At the r²SCAN level, monoclinic ZnGeAsP (Cc, No. 9) (temperature: 300) shows a κ_L along c at 300 K (r2SCAN-BTE) of 22.47 W/(m K).
At the r²SCAN level, the (001) face of orthorhombic LuMgCrS4 (Imma, No. 74) shows a γ_surf of 0.66 J/m2.